Simulation summary

Compound & Space group & Method & Remark & Magnetic moment [μB per atom] \\
\hline
X1-O5SiY2 & - & r2SCAN meta-GGA & - & 0.0 \\
Hf2Pd4Pt9 & No. 193 & r2SCAN meta-GGA & - & 0.0 \\
Ni2SbZr & No. 225 & r2SCAN meta-GGA & - & 0.0 \\
Al2MgN4Pb3SnZr8 & No. 156 & r2SCAN meta-GGA & - & 0.0 \\
Ga5Rb & No. 31 & r2SCAN+rVV10 & - & 0.0 \\
BC4NNi9 & No. 156 & r2SCAN meta-GGA & the magnetic order is undecided & 0.4 \\
PrTaO4 & P21/c & r2SCAN meta-GGA & 4f moments left out & 0.0 \\
B4Hf3Sn2 & No. 187 & DFT (PBEsol) & - & 0.0 \\
MgRu2ZnSi2 & P-4m2 & r2SCAN meta-GGA & - & 0.0 \\
Cd30MoNaSe8Te24 & No. 35 & r2SCAN+rVV10 & - & 0.0 \\
Ge31TcTe32 & No. 160 & r2SCAN+rVV10 & - & 0.0 \\
Cu2Nb3Tl2 & No. 10 & r2SCAN meta-GGA & - & 0.0 \\
Ge17Se2 & No. 166 & DFT (PBEsol) & - & 0.0 \\
B2FeIr5Lu2 & No. 127 & r2SCAN meta-GGA & - & 0.5 \\
S2SeSnTi & No. 62 & r2SCAN+rVV10 & - & 0.0 \\
Bi20Se3 & P-3m1 & r2SCAN+D4 & - & 0.0 \\
Cs2Se4Zn3 & No. 72 & r2SCAN+rVV10 & - & 0.0 \\
BeCdTe2 & No. 122 & r2SCAN meta-GGA & - & 0.0 \\
CrTi2N3 & Immm & r2SCAN meta-GGA & the magnetic order is undecided & 0.3 \\
TlIn7P8S32 & P2 & HSE06+D3 & - & 0.0 \\
BeCd2O3 & No. 63 & r2SCAN meta-GGA & - & 0.0 \\
B2CaO4(I) & - & DFT (PBEsol) & - & 0.0 \\
O2Ti & No. 74 & r2SCAN+U & - & 0.0 \\
Se2Sn & No. 166 & r2SCAN+rVV10 & - & 0.0 \\